ZnAlSbTe (space group No. 31)
functional: DD-r2SCANH with spin-orbit coupling
DD-r²SCANH Eg(min. direct) − Eg(fundamental): 0.04 eV

Cu2HgSiSeS3 (space group No. 8)
functional: DD-r2SCANH with spin-orbit coupling
DD-r²SCANH Eg(min. direct) − Eg(fundamental): 0.00 eV

CaMgAlPN4 (space group No. 7)
functional: DD-r2SCANH
DD-r²SCANH Eg(min. direct) − Eg(fundamental): 0.00 eV

Ca3(PO4)2 (space group No. 14)
functional: DD-r2SCANH
DD-r²SCANH Eg(min. direct) − Eg(fundamental): 0.06 eV

CuBe2GaTe4 (space group No. 82)
functional: DD-r2SCANH with spin-orbit coupling
DD-r²SCANH Eg(min. direct) − Eg(fundamental): 0.23 eV

Zn3BeTe4 (space group P3m1)
functional: DD-r2SCANH with spin-orbit coupling
DD-r²SCANH Eg(min. direct) − Eg(fundamental): 0.05 eV

Al3NbO4(PO4)2 (space group No. 2)
functional: DD-r2SCANH with spin-orbit coupling
DD-r²SCANH Eg(min. direct) − Eg(fundamental): 0.00 eV

orthorhombic perovskite SrHfO3 (space group No. 62)
functional: DD-r2SCANH with spin-orbit coupling
DD-r²SCANH Eg(min. direct) − Eg(fundamental): 0.00 eV

CaCu2O2 (space group No. 141)
functional: DD-r2SCANH with spin-orbit coupling
DD-r²SCANH Eg(min. direct) − Eg(fundamental): 0.00 eV

orthorhombic SiS2
functional: DD-r2SCANH
DD-r²SCANH Eg(min. direct) − Eg(fundamental): 0.39 eV

hexagonal Nd(OH)3
functional: DD-r2SCANH
remark: 4f levels left out
DD-r²SCANH Eg(min. direct) − Eg(fundamental): 0.00 eV

LiBaSrBiSe (space group P63mc)
functional: DD-r2SCANH with spin-orbit coupling
DD-r²SCANH Eg(min. direct) − Eg(fundamental): 0.58 eV

Tl2Al(BO3)3 (space group No. 15)
functional: DD-r2SCANH with spin-orbit coupling
DD-r²SCANH Eg(min. direct) − Eg(fundamental): 0.32 eV

Cs2Pd3Te4 (space group No. 69)
functional: DD-r2SCANH with spin-orbit coupling
DD-r²SCANH Eg(min. direct) − Eg(fundamental): 0.19 eV

Pb2CdS3 (space group No. 62)
functional: DD-r2SCANH with spin-orbit coupling
DD-r²SCANH Eg(min. direct) − Eg(fundamental): 0.00 eV

Zr3O3N2 (space group Cmcm)
functional: DD-r2SCANH with spin-orbit coupling
DD-r²SCANH Eg(min. direct) − Eg(fundamental): 0.14 eV